Calculated properties

Q: What does r²SCAN+rVV10 give for substitutional niobium on the zirconium site in Br6 Tl2 Zr1 (#148) (site fraction 1/4)?
A: The a is 7.408 angstrom, the c is 17.91 angstrom, the mean dopant-site bond length (CN = 6) is 2.571 angstrom and the relative change in mean atomic volume is -0.625 %.

Q: What does r²SCAN give for substitutional gallium on the silicon site in Ag2 Si1 Te4 Zn1 (#121) (site fraction 1/5)?
A: The a is 6.069 angstrom, the c is 13.02 angstrom, the mean dopant-site bond length (CN = 4) is 2.636 angstrom and the relative change in mean atomic volume is 0.107 %.

Q: What does r²SCAN give for Se substituting for P (next to 4 Nb and 2 Ta) in TaNb3AsP3 (C2) (16.7% Se)?
A: The a is 4.778 angstrom, the b-axis length is 11.57 angstrom, the c is 4.777 angstrom, the mean dopant-site bond length (CN = 6) is 2.636 angstrom and the relative change in mean atomic volume is 1.337 %.

Q: What does r²SCAN give for Cu2 Hg1 In2 S5 (#8)?
A: The a is 20.69 angstrom, the b-axis length is 3.967 angstrom, the c is 5.593 angstrom, the ρ is 5.385 g cm⁻³, the average nearest-neighbour interatomic distance is 2.359 angstrom and the cell angle beta (conventional cell) is 105.4 deg.

Task: estimate the HSE result for S substituting for O (site 5 of 5) in SiO2 (Cmc21) (6.25% S).
Answer: a 8.510 angstrom, b-axis length 10.49 angstrom, c 8.848 angstrom, mean dopant-site bond length (CN = 2) 2.117 angstrom and relative change in mean atomic volume 0.259 %

Task: estimate the r²SCAN+D3(BJ) result for Hf2ZrTiSe8 (P3m1).
Answer: a 3.715 angstrom and c 24.57 angstrom

Q: What does r²SCAN give for fluorite-type PtIn2?
A: The a is 6.409 angstrom, the ρ is 10.72 g cm⁻³, the average nearest-neighbour interatomic distance is 2.775 angstrom and the average distance between In and its 4 nearest neighbours is 2.775 angstrom.
In the lab, PtIn2 (Fm-3m) shows a = 6.36 Å (CaF2 type) and a density of 10.94 g/cm³ (damiaoite, given as specific gravity).

Task: estimate the r²SCAN result for substitutional molybdenum on the tungsten site (next to 4 Ge and 6 Si) in ordered WGe0.8Si1.2 (#107) (10% Mo doping).
Answer: a 3.256 angstrom, c 39.78 angstrom, mean dopant-site bond length (CN = 10) 2.649 angstrom and relative change in mean atomic volume -0.026 %

Q: What does HSE give for Au1 O1 S1 Sb1 (#4)?
A: The a is 5.885 angstrom, the b-axis length is 5.412 angstrom and the c is 12.23 angstrom.

Task: estimate the r²SCAN result for Cr1 F5 Sr1 (#15).
Answer: a 9.296 angstrom, b-axis length 6.715 angstrom and c 7.713 angstrom

Task: estimate the r²SCAN result for substitutional iodine on the sulfur site (site 3 of 3) in wurtzstannite Cu2ZnSnS4 (site fraction 1/16).
Answer: a 7.703 angstrom, b-axis length 6.654 angstrom, c 6.385 angstrom, mean dopant-site bond length (CN = 4) 2.812 angstrom and relative change in mean atomic volume 3.157 %

Task: estimate the r²SCAN result for substitutional scandium on the vanadium site in Mg1 O3 V1 (#63) (site fraction 1/8).
Answer: a 5.264 angstrom, b-axis length 10.16 angstrom, c 5.240 angstrom, average distance from the impurity site to its closest neighbour 1.802 angstrom and relative change in mean atomic volume 1.048 %